{"formula": "Ru(OH)Cl₃···H₂O precursor complex on the gas-phase protolysis pathway to Ru(OH)₂Cl₂ + HCl", "case": "S = 0", "xc": "ωB97X-D3(BJ)", "entropy with respect to the infinitely separated reactants (298 K, 1 bar) [J/(mol K)]": -153.9, "Hirshfeld fragment charge (first reactant) [e]": -0.18}
{"formula": "product complex of the gas-phase ligand exchange Ru(acac)2(CO)2 + BH3 → RuH(acac)(CO)2 + BH2OC(CH3)(CHC(CH3)(O))", "case": "singlet; acac: acetylacetonate", "xc": "ωB97X-D3(BJ) (ωB97X-V for some structures)", "entropy with respect to the infinitely separated reactants (298 K, 1 bar) [J/(mol K)]": -151.6}
{"formula": "post-reaction adduct of Pt(acetylacetonate)2 + SiCl₄ → Pt(acetylacetonate)Cl + SiCl₃OC(CH₃)(CHC(CH₃)(O)) in the gas phase", "case": "singlet; acac: acetylacetonate", "xc": "ωB97X-D3(BJ)", "entropy with respect to the infinitely separated reactants (298 K, 1 bar) [J/(mol K)]": -165.5, "internuclear distance R(Pt–Cl) of the additional bond between the two reactant fragments [Å]": 2.29, "MBO(Pt–Cl) for the additional bond between reactants 1 and 2": 0.63, "Hirshfeld fragment charge (first reactant) [e]": 0.28}
{"formula": "intermediate of the gas-phase protolysis Ti(N(CH3)2)2Cl2 + N2H4 → Ti(N(CH3)2)2(NH2NH)Cl + HCl", "case": "singlet electronic state, H still bonded to N and Ti newly bonded to N, no other reacting bonds present", "xc": "ωB97X-D3(BJ)", "entropy with respect to the infinitely separated reactants (298 K, 1 bar) [J/(mol K)]": -188.1, "internuclear distance R(Cl–H) of the additional bond between the two reactant fragments [Å]": 2.08, "MBO(Cl–H) for the additional bond between reactants 1 and 2": 0.23, "Hirshfeld fragment charge (first reactant) [e]": -0.35}
{"formula": "complex formed between CoH(PF₃)₄ and CH₃ prior to the gas-phase abstraction yielding Co(PF₃)₄ and CH₄", "case": "multiplicity: doublet", "xc": "ωB97X-D3(BJ)", "entropy with respect to the infinitely separated reactants (298 K, 1 bar) [J/(mol K)]": -104.1, "Hirshfeld fragment charge (first reactant) [e]": 0.00, "excess of spin-up over spin-down electrons on the first reactant's atoms": 0.05}
{"formula": "entrance-channel complex of the gas-phase ScBr₃ + SiH(CH₃)₃ → ScHBr₂ + SiBr(CH₃)₃ exchange reaction", "case": "S = 0", "xc": "ωB97X-D3(BJ)", "entropy with respect to the infinitely separated reactants (298 K, 1 bar) [J/(mol K)]": -144.5, "internuclear distance R(Sc–Si) of the additional bond between the two reactant fragments [Å]": 3.26, "MBO(Sc–Si) for the additional bond between reactants 1 and 2": 0.18, "Hirshfeld fragment charge (first reactant) [e]": -0.23}
{"formula": "pre-reaction complex of the gas-phase oxidative addition RhCl(CO)₂ + PH₃ → RhH(PH₂)Cl(CO)₂", "case": "S = 0", "xc": "ωB97X-D3(BJ)", "entropy with respect to the infinitely separated reactants (298 K, 1 bar) [J/(mol K)]": -154.4, "Hirshfeld fragment charge (first reactant) [e]": -0.23}
{"formula": "the reactant complex of the gas-phase abstraction Sc(Me-amd)3 + OH → Sc(CH3NC(CH2)NCH3)(Me-amd)2 + H2O", "case": "doublet; Me-amd: N,N'-dimethylacetamidinate", "xc": "ωB97X-D3(BJ)", "entropy with respect to the infinitely separated reactants (298 K, 1 bar) [J/(mol K)]": -137.9, "internuclear distance R(Sc–O) of the additional bond between the two reactant fragments [Å]": 1.98, "MBO(Sc–O) for the additional bond between reactants 1 and 2": 1.07, "Hirshfeld fragment charge (first reactant) [e]": 0.34, "excess of spin-up over spin-down electrons on the first reactant's atoms": 0.97}
{"formula": "product complex of the vapor-phase ligand redistribution WHCl₄ + AlH₃ → WH₂Cl₃ + AlH₂Cl", "case": "multiplicity: doublet", "xc": "ωB97X-D3(BJ) (ωB97X-V for some structures)", "entropy with respect to the infinitely separated reactants (298 K, 1 bar) [J/(mol K)]": -147.5}
{"formula": "the product complex of the gas-phase protolysis ScHCl2 + H2 → ScH2Cl + HCl", "case": "singlet", "xc": "ωB97X-D3(BJ)", "entropy with respect to the infinitely separated reactants (298 K, 1 bar) [J/(mol K)]": -97.4, "Hirshfeld fragment charge (first reactant) [e]": 0.08}
{"formula": "the reactant complex of the gas-phase reaction Hf(CH3O)(MeCp)2(CH3) + B(OH)(OSiH3)2 → Hf(OB(OSiH3)2)(CH3O)(MeCp)2 + CH4", "case": "singlet; second reactant: a molecular model of boron's hydroxyl; surface modeled: silica", "xc": "ωB97X-D3(BJ)", "entropy with respect to the infinitely separated reactants (298 K, 1 bar) [J/(mol K)]": -238.8, "internuclear distance R(O–B) of the additional bond between the two reactant fragments [Å]": 1.50, "MBO(O–B) for the additional bond between reactants 1 and 2": 0.78, "Hirshfeld fragment charge (first reactant) [e]": 0.24}
{"formula": "reactant complex of the gas-phase oxidative addition NbCp(CO)3 + SiH2Cl2 → Nb(SiH2Cl)CpCl(CO)3", "case": "S = 0", "xc": "ωB97X-D3(BJ)", "entropy with respect to the infinitely separated reactants (298 K, 1 bar) [J/(mol K)]": -183.1, "internuclear distance R(Nb–H) of the additional bond between the two reactant fragments [Å]": 1.81, "MBO(Nb–H) for the additional bond between reactants 1 and 2": 0.50, "internuclear distance R(C–Si) of the additional bond between the two reactant fragments [Å]": 2.55, "MBO(C–Si) for the additional bond between reactants 1 and 2": 0.17, "internuclear distance R(C–H) of the additional bond between the two reactant fragments [Å]": 1.93}
{"formula": "reactant complex of the gas-phase protolysis Mo((CH3)3CN)2(N(CH3)2)2 + CH3CH(CH3)OH → Mo(CH3CH(CH3)O)((CH3)3CN)2(N(CH3)2) + HN(CH3)2", "case": "S = 0", "xc": "ωB97X-D3(BJ)", "entropy with respect to the infinitely separated reactants (298 K, 1 bar) [J/(mol K)]": -193.2, "Hirshfeld fragment charge (first reactant) [e]": 0.06}
{"formula": "post-reaction complex of the abstraction TiI₄ + GeH₃ → TiI₃ + GeH₃I in the gas phase", "case": "multiplicity: doublet", "xc": "ωB97X-D3(BJ)", "entropy with respect to the infinitely separated reactants (298 K, 1 bar) [J/(mol K)]": -124.3, "Hirshfeld fragment charge (first reactant) [e]": -0.21, "excess of spin-up over spin-down electrons on the first reactant's atoms": 0.99}
{"formula": "reactant complex of the gas-phase abstraction Ni(EtCp)2 + OH → Ni(cyclo[C(CH2CH2)CHCHCHCH])(EtCp) + H2O", "case": "multiplicity: doublet", "xc": "ωB97X-D3(BJ)", "entropy with respect to the infinitely separated reactants (298 K, 1 bar) [J/(mol K)]": -159.9, "internuclear distance R(Ni–O) of the additional bond between the two reactant fragments [Å]": 1.79, "MBO(Ni–O) for the additional bond between reactants 1 and 2": 1.07, "Hirshfeld fragment charge (first reactant) [e]": 0.24, "excess of spin-up over spin-down electrons on the first reactant's atoms": 0.90}
{"formula": "the reactant complex of the gas-phase protolysis WH2Cp2 + CH3C(O)OH → WH(CH3C(O)O)Cp2 + H2", "case": "singlet", "xc": "ωB97X-D3(BJ)", "entropy with respect to the infinitely separated reactants (298 K, 1 bar) [J/(mol K)]": -155.6, "Hirshfeld fragment charge (first reactant) [e]": 0.06}